First-principles data

formula & space group & case & theory & result \\
\hline
half-Heusler MgCuSn & - & - & r²SCAN & minimum plasma frequency over polarization directions 7.10 eV; α$_{sol}$ (flat surface) 32 %; Q$_{LSP}$ (−ε′/ε″) at 800 nm 4.29; optical reflectivity at a wavelength of 800 nm 89 %; visible light transmittance of a film 10 nm thick 69 %; ΔR between polarizations at 800 nm 0 points \\
BaCu$_{2}$Si & No. 166 & wavelength: 555, thickness: 10 & PBEsol & minimum plasma frequency over polarization directions 2.98 eV; intermediate principal plasma energy normalized to the largest 1; optical reflectivity at a wavelength of 555 nm 50 %; Q$_{LSP}$ (−ε′/ε″) at 555 nm 0.23; color coordinate L* 74; red–green coordinate a* 1 \\
cubic perovskite SrNbO$_{3}$ & No. 221 & wavelength: 633, thickness: 10 & PBE & minimum plasma frequency over polarization directions 4.71 eV; width of the transparency window above the lowest plasmon 0.52 eV; optical reflectivity at a wavelength of 633 nm 71 %; Q$_{LSP}$ (−ε′/ε″) at 633 nm 2.83; color coordinate L* 44; red–green coordinate a* 69 \\
RbHg$_{2}$ & No. 74 & - & r²SCAN & minimum plasma frequency over polarization directions 3.25 eV; α$_{sol}$ (flat surface) 56 %; Q$_{LSP}$ (−ε′/ε″) at 555 nm 0.00; optical reflectivity at a wavelength of 555 nm 18 %; visible light transmittance of a film 10 nm thick 66 %; ΔR between polarizations at 555 nm 20 points \\
Li$_{5}$Mg$_{3}$Pd$_{5}$Ge$_{5}$ & No. 160 & - & r²SCAN & minimum plasma frequency over polarization directions 4.96 eV; α$_{sol}$ (flat surface) 21 %; Q$_{LSP}$ (−ε′/ε″) at 532 nm 3.01; optical reflectivity at a wavelength of 532 nm 79 %; visible light transmittance of a film 10 nm thick 71 %; ΔR between polarizations at 532 nm 1 points \\
KCu$_{8}$Se$_{8}$ & No. 139 & - & r2SCAN+rVV10 & minimum plasma frequency over polarization directions 1.37 eV; α$_{sol}$ (flat surface) 45 %; Q$_{LSP}$ (−ε′/ε″) at 633 nm 1.20; optical reflectivity at a wavelength of 633 nm 49 %; visible light transmittance of a film 10 nm thick 85 %; ΔR between polarizations at 633 nm 36 points \\
Y$_{2}$Mo$_{3}$Sn$_{4}$ & No. 71 & wavelength: 250, thickness: 10 & r²SCAN & minimum plasma frequency over polarization directions 0.94 eV; intermediate principal plasma energy normalized to the largest 0.80 \\
Pt$_{2}$Au$_{3}$Al$_{10}$ & No. 71 & - & r²SCAN & minimum plasma frequency over polarization directions 7.16 eV; α$_{sol}$ (flat surface) 21 %; Q$_{LSP}$ (−ε′/ε″) at 633 nm 4.17; optical reflectivity at a wavelength of 633 nm 88 %; visible light transmittance of a film 10 nm thick 68 %; ΔR between polarizations at 633 nm 1 points \\
BaIn$_{3}$Sn & No. 107 & wavelength: 250, thickness: 10 & PBEsol & minimum plasma frequency over polarization directions 2.05 eV; intermediate principal plasma energy normalized to the largest 1; optical reflectivity at a wavelength of 250 nm 67 %; Q$_{LSP}$ (−ε′/ε″) at 250 nm 1.46; color coordinate L* 85; red–green coordinate a* -1 \\
AcBiBr & Cmcm & wavelength: 633, thickness: 10 & r²SCAN & minimum plasma frequency over polarization directions 0.21 eV; optical reflectivity at a wavelength of 633 nm 38 %; Q$_{LSP}$ (−ε′/ε″) at 633 nm 0.00; color coordinate L* 65; red–green coordinate a* 4; CIE b* 6 \\
KYI3 & P6322 & - & r2SCAN+rVV10 & minimum plasma frequency over polarization directions 0.62 eV; α$_{sol}$ (flat surface) 80 % \\
Sc$_{2}$Hf$_{3}$Ti$_{7}$N$_{12}$ & No. 164 & - & r²SCAN & minimum plasma frequency over polarization directions 4.77 eV; α$_{sol}$ (flat surface) 24 %; Q$_{LSP}$ (−ε′/ε″) at 633 nm 4.30; optical reflectivity at a wavelength of 633 nm 87 %; ΔR between polarizations at 633 nm 2 points; intermediate principal plasma energy normalized to the largest 1 \\